Calculated properties

Experimentally, PbCsBr3 (orthorhombic, Pnma) has a density of 4.87 g/cm³ (300 K). When PbCsBr₃ (I4/mcm, no. 140) is calculated with r²SCAN, the a-axis length is 8.223 Å, the lattice parameter c is 12.05 Å, the crystallographic density D_x is 4.726 g/cc, the average nearest-neighbour interatomic distance is 3.144 Å, the shortest Pb–X distance (X in the first shell) is 2.995 Å and the first-shell Pb bond distance (max.) is 3.013 Å.
As measured, SrAg5 (P6/mmm) has a = 5.68, c = 4.62 Å (D2d) and a density of 8.16 g/cm³ (hexagonal). When SrAg5 (P6/mmm) is calculated with r²SCAN, the a-axis length is 5.689 Å, the lattice parameter c is 4.627 Å, the crystallographic density D_x is 8.028 g/cc, the average nearest-neighbour interatomic distance is 2.912 Å, the shortest Ag–X distance (X in the first shell) is 2.837 Å and the first-shell Ag bond distance (max.) is 2.844 Å.
Experiment gives unstrained SiO2 (hexagonal quartz-like) a density of 2.65 g/cm³. When moganite (SiO₂) (C2/c, no. 15) (biaxially strained by +1% in the (010) plane) is calculated with r²SCAN, the a-axis length is 13.93 Å, the lattice parameter b is 4.870 Å, the lattice parameter c is 8.799 Å, the crystallographic density D_x is 2.575 g/cc, the average nearest-neighbour interatomic distance is 1.612 Å and the shortest O–X distance (X in the first shell) is 1.612 Å.
When In₂TeS₄ (C2/m, no. 12) (biaxially strained by -0.75% in the (001) plane) is calculated with HSE06+D3, the a-axis length is 12.48 Å, the lattice parameter b is 3.857 Å, the lattice parameter c is 9.565 Å, the crystallographic density D_x is 4.244 g/cc, the average nearest-neighbour interatomic distance is 2.467 Å and the shortest S–X distance (X in the first shell) is 2.395 Å.